{"formula": "PtAg3", "sg": "Pm-3m", "case": "+3% uniaxial strain along [111], other dimensions held", "xc": "HSEsol", "remark": "doubtful: differences from other cells or methods may come from unequal k-meshes, smearings or other settings; without LO-TO splitting", "highest-frequency Γ mode without LO–TO splitting [cm⁻¹]": 176}